First-principles data

With r²SCAN, we obtain for Pb5(PO4)3Br (P63/m) an electron effective mass of 0.63 m₀.
With r²SCAN, we obtain for Ba₂AlNpS₆ (Fm3̄m, No. 225) a density of states at the Fermi level of 0.17 per eV per atom.
With r²SCAN, we obtain for Ti₃Ta₃Ge₄ (Amm2, No. 38) an unscreened plasma energy of the conduction electrons of 2.91 eV, a smallest principal value of unscreened ħω_p of 2.75 eV, a ħω of the lowest plasmon of 19.69 eV, an opaque-surface solar absorptance α_sol of 45 %, a visible transmittance T_vis at a film thickness of 10 nm of 25 % and a hyperbolic bandwidth of 0.00 eV.
With r2SCAN+rVV10, we obtain for K3Ac2NpS6 (C2/m) a nearest-neighbour Np–S distance of 2.86 Å, a nearest-neighbour Ac–S distance of 2.99 Å and a nearest-neighbour K–S distance of 3.21 Å.
With r²SCAN, we obtain for Sr₂W₂N₅ (C2/m, No. 12) a V/N of 15.6 Å³/atom.
Calculations on CoCr₃Te₈ (C2/m, No. 12) with r2SCAN+rVV10 yield an avg. Bader vol. (Co) of 12.2 Å3, an avg. Bader vol. (Cr) of 12.0 Å3 and an avg. Bader vol. (Te) of 31.8 Å3.
Calculations on Sc3Pd12Sn (P4/mmm) with r²SCAN yield an unscreened plasma energy of the conduction electrons of 3.57 eV, a smallest principal value of unscreened ħω_p of 3.08 eV, a ħω of the lowest plasmon of 8.96 eV, an opaque-surface solar absorptance α_sol of 43 %, a visible transmittance T_vis at a film thickness of 10 nm of 13 % and a hyperbolic bandwidth of 0.00 eV.
Calculations on K₆V₃Cl₁₄ (P3, No. 143) with r2SCAN+U+rVV10 yield a formation energy relative to the convex hull of 73 meV per atom and a theoretical density of 2.31 g/cm³.
With r²SCAN, we obtain for LaPd2Sn2 (C2/m) a lightness in the CIE L*a*b* color space of 72, a colour parameter a* of 6, a colour coordinate b* of 9 and a metric chroma C*_ab of 11.
With r²SCAN, we obtain for LaAgAs₂ (Pbcm, No. 57) (remark: metallic, and in good metals electrons carry most of the heat) a Pugh's ratio B/G of 1.75, a longitudinal sound velocity of 4.23 km/s, a shear wave velocity of 2.41 km/s, a Debye velocity of 2.68 km/s, a Θ_D of 280 K and a theoretical minimum κ_L of 0.62 W/m·K.
Calculations on Th3P4-type Nd₃Te₄ with r2SCAN+rVV10 yield a PDOS(E_F) of neodymium 5d orbitals per eV per atom of Nd of 1.28, a PDOS(E_F) of tellurium 5s orbitals per eV per atom of Te of 0.024 and a PDOS(E_F) of tellurium 5p orbitals per eV per atom of Te of 0.11.
With r2SCAN+U, we obtain for Fe₅W(PO₄)₆ (P1, No. 1) a magnetic polarization J of 0.32 T.
Calculations on TlInF₄ (C2/c, No. 15) with r²SCAN yield a Tl 6s orbital occupancy per atom of 1.8, a Tl 6s-band center vs. VBM (occupied states) of -1.93 eV, a Tl 6p orbital occupancy per atom of 0.4, a Tl 6p-band center vs. VBM (occupied states) of -2.92 eV, an In 5s orbital occupancy per atom of 0.4 and an In 5s-band center vs. VBM (occupied states) of -5.94 eV.
With r²SCAN, we obtain for NaCm(CO₃)₂ (Pmc2₁, No. 26) a splitting between the top valence band and the next same-spin band of 0.00 eV.
Calculations on Tb₆RhBr₁₀ (P1̄, No. 2) with r2SCAN+rVV10 yield an electron effective mass along an axis tilted 11 degrees from [011̄] of 4.0 m₀, an electron effective mass along an axis tilted 18 degrees from [11̄1̄] of 6.3 m₀ and an electron effective mass along an axis tilted 12 degrees from [111] of 12 m₀.
With r2SCAN+rVV10, we obtain for NH₄(HF)₇F (P2₁/c, No. 14) an avg. Bader vol. (N) of 14.3 Å3, an avg. Bader vol. (H) of 1.5 Å3 and an avg. Bader vol. (F) of 16.9 Å3.